Computed values

Pd₄AuAl (P1̄, #2) by r²SCAN => a-axis length 3.768 angstrom, b lattice parameter 4.807 angstrom, c-axis length 5.707 angstrom, mass density 11.91 g/cm3, mean nearest-neighbour (NN) spacing 2.706 angstrom, mean separation ⟨d⟩ between aluminum and its 12 closest neighbors 2.752 angstrom
VW₃CN₃ (Pmm2, #25) by r²SCAN => a-axis length 2.798 angstrom, b lattice parameter 2.859 angstrom, c-axis length 9.845 angstrom, mass density 13.84 g/cm3, mean nearest-neighbour (NN) spacing 2.148 angstrom